Calculated properties

With revTPSS, we obtain for W₂CuGa₄Al (P4̄m2) a total magnetic moment per atom of 0.00 μB per atom. Calculations on LiCaCuSiS₄ (Pc) with DD-RSH-CAM with spin-orbit coupling yield a computed Eg of 4.61 eV. With PBE0, we obtain for LiScTi2O6 (R-3) a total magnetic moment per atom of 0.00 μB per atom. With hybrid DFT (HSE06), we obtain for K2NaInBi2 (Ibam) (remark: without spin-orbit coupling) a computed Eg of 0.64 eV. Calculations on Cs₂BaPbV₂O₈ (P2₁) with DFT (r2SCAN) yield a B0 of 20 GPa. Calculations on TaWC₂ (P4/mmm) with DFT (r2SCAN) yield an E_form of -0.19 eV atom⁻¹. Calculations on BaPt2P (I41/amd) with r²SCAN+rVV10 yield a volume per atom of 25.9 Å³/atom. With DFT (PBEsol), we obtain for Hf(CN2)2 (Fddd) a shear modulus of elasticity of 76 GPa and a Young's modulus of 197 GPa. Calculations on Na₄Al₃Ge₃O₁₂Br sodalite with hybrid DFT (HSE06) yield a computed lowest direct bandgap of 5.47 eV. With Boltzmann equation in PET-MAD, on a structure that the potential relaxed and DFT didn't, we obtain for CsYCdTe₃ (Cmcm) (temperature: 300) a proportion of lattice thermal conductivity due to interband phonon tunnelling at room temperature (Boltzmann transport, machine-learned interatomic potential) of 9.00 %, a four-phonon scattering fraction for heat-carrying phonons at room temperature (BTE, MLIP) of 15.0 %, a thermal-conductivity-weighted median phonon mean free path at room temperature from the BTE with a machine-learning interatomic potential of 9.4 nm, an a-axis lattice thermal conductivity at room temperature (BTE, machine-learned potential) of 1.15 W/m-K, a lattice thermal conductivity along the b axis at room temperature from the Boltzmann transport equation with a machine-learning potential of 0.32 W/m-K and a MLIP-based BTE lattice thermal conductivity along c at room temperature of 0.92 W/m-K. With an independent-particle absorption spectrum (r²SCAN+rVV10, shifted to HSE06's gap), we obtain for LiCuB₃N₃I₂ (P2) a computed absorption onset offset E_onset − Eg of 0.17 eV, a Δn(589 nm) of 0.131 and a refractive index at 589 nm of 2.00. With hybrid DFT (HSE06), we obtain for orthorhombic magnesium tin nitride a phonon thermal conductivity in the direction of highest conductivity at room temperature from HSE06 Boltzmann transport calculations of 48.94 W/m-K and a HSE06 isotope effect P = κ_pure/κ_nat − 1 on the lattice thermal conductivity at room temperature of 10.0 %. With r²SCAN+rVV10, we obtain for BeSi₃B₂₁As₃ (P1) a B0 of 171 GPa. With DFT (r2SCAN), we obtain for Sc₄SeS₃ (Cmmm) a minimum over directions of the phonon-limited resistivity ρ at room temperature (r2SCAN, with SOC correction if any) of 34.10 μΩ-cm. Calculations on gallium(III) oxide (Ga₂O₃) (Cmc2₁) with r²SCAN, of the electrons alone, at long wavelengths yield a linear birefringence of 0.054 and a refractive index of 1.736. In the lab, Ga2O3 (β, C2/m) shows a refractive index of 1.95 (at 589 nm). Calculations on LaO(O₃) (Pmn2₁) with r²SCAN+rVV10 (remark: without LO-TO splitting) yield a maximum zone-center phonon frequency (no LO-TO splitting) of 1108 cm⁻¹.